Simulation summary

When the reaction CH3(g) + H* → CH4(g) (abstraction by a radical) at a surface N adatom on H-passivated AlN(0001) (2×2) surface with N adatoms (1.00 nm² cell) is calculated with transition-state theory on r²SCAN+rVV10 (remark: this method missed its lab check on barriers; a higher saddle may lie on the way; the barrier may be largely the molecule's release from another site), the log10 of the rate of crossing the barrier in s⁻¹ (from the gas at 1 Torr, per free site, 1100 °C) is 2.3, the log10 of the rate of crossing the barrier in s⁻¹ (from the gas at 1 Torr, per free site, 1350 °C) is 2.7 and the log10 of the rate of crossing the barrier in s⁻¹ (from the gas at 1 Torr, per free site, 1600 °C) is 3.0.

We ran r2SCAN on substitutional Au (AuGe) in diamond-cubic Ge (in its lowest form at each charge) (remark: the spin is unsure) and found that its relaxation volume (charge -1, Fermi level at the valence band top) is 4.2 Å³, its relaxation volume (charge -1, Fermi level at the conduction band bottom) is -3.3 Å³, its slope of the formation energy with tensile biaxial strain in the (001) plane (charge -1, Fermi level at the valence band top, minimum over orientations) is -156 meV/%, its slope of the formation energy with tensile biaxial strain in the (001) plane (charge -1, Fermi level at the valence band top, maximum over orientations) is 41 meV/%, its slope of the formation energy with tensile strain under uniaxial stress along [110] (charge -1, Fermi level at the valence band top, minimum over orientations) is -77 meV/% and its slope of the formation energy with tensile strain under uniaxial stress along [110] (charge -1, Fermi level at the valence band top, maximum over orientations) is 20 meV/%.

When OH on S's site in free-standing monolayer PdS2 (pentagonal) is calculated with dielectric-dependent range-separated hybrid r²SCAN, the most stable charge with Fermi level in mid gap is 0.00 e, the highest stable charge is 1 e and the lowest stable charge is -1 e.

When substitutional Ag (AgC) in cubic diamond (C) (charge -1, spin 1, about C3v symmetry, nucleus: C with 4 C at 1.52 to 1.55 Å, 3.93 Å from the atom with the most spin, mean of 6 alike) is calculated with HSE06, the isotropic ¹³C hyperfine coupling a is 17.5 MHz, the axial ¹³C hyperfine coupling b (A∥ = a + 2b) is 1.89 MHz, the net spin on the atom (in its Voronoi cell) is 0.030 electrons, the net s spin on the atom (in its PAW sphere) is 0.005 electrons and the net p spin on the atom (in its PAW sphere) is 0.018 electrons.

When the reaction InCH3(g) → InCH3* (adsorption of a growth species) on clean InN(000-1)-(2×2) with In adatoms (1.30 nm² cell) is calculated with r²SCAN+rVV10 (remark: not checked against measurements; a bond of the slab itself opens), the adsorption energy (negative if bound) is -3.58 eV.

We ran RPBE on r²SCAN geometries on amorphous Ta50Si20N30 with one Ta atom replaced by Re (mean over sites) (remark: not checked against measurements; a learned potential made the glass; only 2 sites gave a value; sites were chosen for an easy hop of the host's atom) and found that its binding energy to a neighbouring Ta vacancy (positive if they attract) is -0.11 eV and its activation energy of the vacancy hop relative to Ta's own (barrier difference less binding) is -0.25 eV.

We ran DD-PBE0 on HSE06 geometries on the C-Ti pair (CO–TiZr) in m-ZrO2 (charge +1, spin 1/2, on the O site with 3 Zr at a mean 2.09 Å, about C1 symmetry, nucleus: Zr with 6 O at 2.04 to 2.28 Å and 1 C at 2.39 Å, 2.39 Å from the atom with the most spin) (remark: this charge is never the stable one) and found that its net spin on the atom (in its Voronoi cell) is 0.015 electrons.

We ran HSE06 on r²SCAN geometries on an O atom (bonded to 2 In and 2 Zn; 2.83 Å from the defect) at interstitial H (charge -1; as H on metal; nearest metals Zn at 1.7 Å, Zn at 1.8 Å, Zn at 2.9 Å, Zn at 2.9 Å and In at 3.1 Å) in amorphous 5:1:6 indium-gallium-zinc oxide (remark: such values missed their lab check; a learned potential made the glass; usually not the lowest form at this charge) and found that its quadrupole coupling C_Q of ¹⁷O is -3.91 MHz.

When an In atom (bonded to 5 O; 3.98 Å from the defect) at an O vacancy with one H 2.1 Å away (charge -1; as H on metal; the missing O was bonded to 2 In, 1 Ga and 1 Zn; the metals nearest to the vacant site are In at 1.3 Å, In at 2.1 Å, Ga at 2.3 Å, Zn at 2.7 Å and Ga at 3.4 Å) in amorphous InGaZnO4 (cooled at 3 K/ps) is calculated with r2SCAN (remark: such values missed their lab check, which had only other elements; a learned potential made the glass; metals trap two of the electrons, and in HSE06 such forms are almost never as stable as charge +1), the quadrupole coupling C_Q of ¹¹⁵In is 362 MHz and the field-gradient asymmetry η is 0.41.

We ran r²SCAN+rVV10 on rescaled r²SCAN geometries on oxygen trapped by the niobium vacancy in hexagonal NbSi2 (P6222) (O next to 3 Si) (remark: not checked against measurements) and found that its binding energy of interstitial O to the vacancy (positive if they attract, without zero-point energy) is 1.60 eV and its binding energy of interstitial O to the vacancy (positive if they attract, with zero-point energy from r2SCAN) is 1.61 eV.

We ran r2SCAN on an In atom (with a share of the trapped electrons; neighbours O at 2.10, 2.15 and 2.28 Å; H at 1.95 Å; nearest metal In at 2.89 Å; 1.83 Å from the defect) at an O vacancy with one H 3.3 Å away (charge -1; as H on metal; the missing O was bonded to 3 In and 1 Zn; the metals nearest to the vacant site are In at 1.8 Å, In at 1.9 Å, In at 2.0 Å, In at 3.4 Å and In at 3.5 Å) in a-In-Zn-O (cation ratio In:Zn = 2:1) (remark: a learned potential made the glass; metals trap two of the electrons, and in HSE06 such forms are almost never as stable as charge +1) and found that its gain of s electrons in the atom's sphere (relative to the same atom without the defect) is 0.09.

When interstitially incorporated Zn in amorphous HfO2 (charge +2, mean over cells) is calculated with DD-PBE0 on r²SCAN geometries (remark: not checked against measurements; a learned potential made the glass), the barrier to migrate 10 Å from its lowest site is 2.64 eV.

We ran rev-vdW-DF2 on r²SCAN+rVV10 geometries on Cl/h-BN (one atom on a free-standing monolayer with a single N vacancy) (the relaxed defect's two sides differ, and one is called the upper) (remark: barely checked against measurements) and found that its binding energy (at its deepest site, against the free atom, positive if bound) is 4.62 eV, its energy relative to ½ Cl2 (at its deepest site) is -3.21 eV and its energy relative to an adatom on the pristine sheet (at its deepest site) is -3.88 eV.

When the ligand transfer F* + HI → I* + HF, which hands I to a top Sc atom (originally bonded to 5 F) on (100) ScF3 at the fivefold site (1.62 nm² cell) is calculated with HSE06-D3(BJ)//r²SCAN+rVV10 (remark: not checked against measurements), the reaction energy (from the separated reactants to the separated products) is -0.10 eV, the reaction energy (from the separated reactants to the adsorbed products, before desorption) is -0.32 eV and the desorption energy of the gaseous product is 0.21 eV.

When the homogeneous gas reaction in which BBr3 and SiH(CH3)3 swap ligands to yield BHBr2 and SiBr(CH3)3 is calculated with ωB97X-D3(BJ), the B-H distance (new bond in the first product) is 1.19 Å, the B-H Mayer bond order (new bond in the first product) is 0.99, the Hirshfeld charge on the B in the first product is 0.12 e, the Si-Br distance (new bond in the second product) is 2.24 Å, the Si-Br Mayer bond order (new bond in the second product) is 1.06 and the Hirshfeld charge on the Si in the second product is 0.37 e.

We ran CCSD(T)//ωB97X-D3(BJ) on the gas-phase dissociative electron attachment e⁻ + Mg(OEt)2 → Mg(OEt)⁻ + OEt (remark: not checked against measurements; a structure keeps a stray imaginary mode) and found that its thermochemical threshold energy at 0 K is 2.91 eV.

We ran PBEsol on 4-atom Re nucleus on an Al(111) substrate (lowest form found, including any reaction with the surface) (remark: the same calculation in r2SCAN+rVV10 missed its lab check; includes a reaction with the surface; rests on an intact structure that is metastable against reacting with the surface) and found that its energy to detach one atom as an isolated adatom is 6.98 eV.

We ran RPBE on grain-boundary diffusion of Al along the (11-21)[1-100] symmetric tilt boundary of hcp Ru (remark: the same calculation in r2SCAN missed its lab check) and found that its energy of the substitutional Al above the most stable state of Al there is 0.00 eV and its energy of the pair of substitutional Al and a vacancy on Ru sites above the most stable state of Al there is 1.68 eV.

When the elementary step CCHCHC(C)C* → CCHCHCC* + C* over Ir(211) in the presence of 3.7 preadsorbed O* per nm² (1.09 nm² cell) is calculated with optB88-vdW//rev-vdW-DF2 (remark: the same calculation in rev-vdW-DF2 missed its lab check on clean surfaces' barriers; the layer rearranges into a higher form than its reference, and a lower one may exist), the activation barrier from the adsorbed reactant is 1.46 eV, the reverse activation barrier from the separately adsorbed products is 1.45 eV and the energy of the transition state less that on the clean surface, both relative to the gas is 1.48 eV.

When an O atom (bonded to 2 Ga and 1 Zn at 1.82 to 1.96 Å) in a-Ga-Zn-O (cation ratio Ga:Zn = 2:1) (defect-free, quenched sample 3) is calculated with HSE06 on r²SCAN geometries (remark: such values missed their lab check; a learned potential made the glass), the quadrupole coupling C_Q of ¹⁷O is 6.03 MHz.

When the band of the rock of NH2 bonded to Hf and N (mixed with the twist of NH2 bonded to Hf and N; one mode per cell) at the reacting site after the step O-HfCl3* + N2H4 → O-HfCl2(NHNH2)* + HCl (earlier: HfCl4 binds at O-H and loses Cl as HCl) on α-cristobalite SiO2(101) with 4.9 single silanols per nm² (1.6 nm² cell) is calculated with PBEsol (remark: not checked against measurements; another conformer than in r2SCAN+rVV10; the product may have lower forms), the infrared intensity (per cell, field normal to the surface) is 0.6 km/mol.

When an O atom (bonded to 1 Ga and 3 Zn; 3.99 Å from the defect) (the lower in coupling of 2 such) at an O vacancy (charge +2; the missing O was bonded to 2 Ga and 1 Zn; nearest metals Zn at 2.8 Å, Ga at 2.9 Å, Ga at 3.0 Å, Zn at 3.0 Å and Ga at 3.3 Å) in amorphous Ga-Zn oxide (Ga:Zn = 1:2) is calculated with HSE06 on r²SCAN geometries (remark: such values missed their lab check; a learned potential made the glass; includes a lasting rearrangement of the glass), the quadrupole coupling C_Q of ¹⁷O is 2.28 MHz.

When cubic BAs (F-43m) (in biaxial tension in (100), equal strains in the plane, free along its normal) is calculated with PBEsol (remark: not checked against measurements), the ideal biaxial strength (first peak of the true stress) is 28.5 GPa and the engineering biaxial strain at the peak stress is 22 %.

When the As-S pair (AsSi–SSi) in diamond cubic Si (Fd-3m) (in its lowest form at each charge) is calculated with r2SCAN, the lowest principal value of the elastic dipole (positive if it expands the crystal) (charge +1, Fermi level at the valence band top) is -3.4 eV, the middle principal value of the elastic dipole (positive if it expands the crystal) (charge +1, Fermi level at the valence band top) is -3.4 eV and the highest principal value of the elastic dipole (positive if it expands the crystal) (charge +1, Fermi level at the valence band top) is 13.4 eV.

When Rh(acac)(CO)2* → Rh(CH3C(O)CHC(CH2)O)(CO)2* + H* on Rh(111) with an Zn precoverage of 15.9 per nm² (1.57 nm² cell, acac: acetylacetonate) is calculated with harmonic transition-state theory on optB88-vdW//rev-vdW-DF2 (remark: the same calculation in rev-vdW-DF2 missed its lab check on clean surfaces' barriers; may be too fast, as any rise to the separated fragments isn't counted), the log10 of the forward rate constant in s⁻¹ (200 °C) is -1.3, the log10 of the forward rate constant in s⁻¹ (300 °C) is 1.0, the log10 of the forward rate constant in s⁻¹ (400 °C) is 2.6 and the log10 of the reaction probability per collision from the gas (300 °C) is -7.5.

We ran HSE06 on a Mo interstitial defect (Mo_i) in 4H-SiC (4H polytype, charge +2, spin 1, about Cs symmetry, nucleus: Si with 4 C at 1.76 to 2.04 Å and 1 Mo at 2.24 Å, 2.24 Å from the atom with the most spin, mean of 2 alike) (remark: the ground state is unsure; the isotropic part lacks core polarization) and found that its principal ²⁹Si hyperfine value (smallest in size) is 14.3 MHz, its principal ²⁹Si hyperfine value (middle in size) is 15.8 MHz and its principal ²⁹Si hyperfine value (largest in size) is 18.2 MHz.

We ran transition-state theory on r²SCAN+rVV10 on the reaction Si-O + HF → Si-F + H-O of one molecule with one Si-O bond in Na2Si2O5 in the amorphous state (at one 1.57 Å bond picked for a low transition state, with the attacked Si bonded to 4 O, and the leaving O to 1 Si and 3 Na at angles of 94°, 99° and 127° to the bond) (remark: not checked against measurements; a learned potential made the glass; other bonds change too; includes the molecule's move from another atom, where it may react more easily; rough, as the saddle's unstable mode wasn't resolved; the attacked bond doesn't fully break; a higher saddle may lie on the way; no tunnelling or back reaction) and found that its log10 of the prefactor in s⁻¹ (including the zero-point term, 25 °C) is 12.3, its log10 of the prefactor in s⁻¹ (including the zero-point term, 400 °C) is 12.5 and its log10 of the prefactor in s⁻¹ (including the zero-point term, 900 °C) is 12.7.

When a Si atom (bonded to 2 Si at 2.33 to 2.36 Å and 2 Ge at 2.39 to 2.43 Å; 3.9 Å from the defect's centre; 4.9 Å into the Si0.5Ge0.5 from the interface) at a Si vacancy (charge -1; spin moment 1 μB; 7.7 Å into the Si0.5Ge0.5 from the interface) in a stack of pseudomorphic Si0.5Ge0.5 on Si(001) is calculated with r²SCAN ΔSCF on HSE06 geometries (remark: atoms' shifts narrowly missed their lab check; one small model of the interface; the mean of any spin-split line; the frozen core made Si's shifts 12% too large in test molecules), the core-level Si 2p binding-energy shift (relative to the mean line inside the Si0.5Ge0.5 without the defect) is -0.38 eV.

When a short-circuited Pt(111)/Hf0.5Zr0.5O2(111)/Pt(111) capacitor with the film in the ferroelectric Pca2_1 phase (6 cation planes thick, ordered alloy, fcc Pt strained to fit the film, abrupt single-domain model, polarization counted from cubic fluorite, with Nb in place of all the outermost cations and 1/2 O added for each outermost cation at its top interface, polarized away from the top interface, planes counted from the interface that the polarization points away from) is calculated with r²SCAN+rVV10 (remark: not checked against measurements; an electrode reconstructed), the out-of-plane polar cation-anion offset in cation plane 1 is 0.03 Å, the out-of-plane polar cation-anion offset in cation plane 2 is 0.17 Å, the out-of-plane polar cation-anion offset in cation plane 3 is 0.18 Å, the out-of-plane polar cation-anion offset in cation plane 4 is 0.19 Å, the out-of-plane polar cation-anion offset in cation plane 5 is 0.18 Å and the out-of-plane polar cation-anion offset in cation plane 6 is 0.25 Å.

When an In atom (bonded to 5 O; 2.45 Å from the defect) at an O vacancy holding one H (charge -1; as H on metal; the missing O was bonded to 3 In and 1 Zn; nearest metals In at 2.2 Å, In at 2.2 Å, Zn at 2.3 Å, In at 2.3 Å and In at 3.1 Å) in amorphous In-Zn oxide (In:Zn = 1:2) is calculated with r2SCAN (remark: not checked against measurements; a learned potential made the glass; it may ionize in a larger cell; metals trap two of the electrons, and in HSE06 such forms are almost never as stable as charge +1; without the cell's charged background, about 0.2 eV higher per unit of positive charge; with the core hole its sign may differ), the initial-state In 1s binding-energy shift (relative to its element's mean in the defect-free film) is 0.07 eV and the initial-state In 1s binding-energy shift (relative to the same atom without the defect) is 0.07 eV.

We ran r2SCAN on a Ga atom (bonded to 4 O at 1.82 to 1.86 Å) in amorphous 3:1:1 indium-gallium-zinc oxide (defect-free, quenched sample 8) (remark: such values missed their lab check; a learned potential made the glass) and found that its quadrupole coupling C_Q of ⁷¹Ga is 14.8 MHz and its field-gradient asymmetry η is 0.74.

When an individual Mn adatom at the Pt(111) B-step with triangular microfacets is calculated with transition-state theory on RPBE with PBEsol's prefactor (remark: the same calculation in r2SCAN+rVV10 missed its lab check on barriers; the prefactor is assumed, and may be tenfold off), the rate per path of descending the step by exchange (25 °C) is 870 s⁻¹, the rate per path of descending the step by exchange (100 °C) is 70000 s⁻¹, the rate per path of descending the step by exchange (250 °C) is 1e+07 s⁻¹ and the rate per path of descending the step by exchange (400 °C) is 1.6e+08 s⁻¹.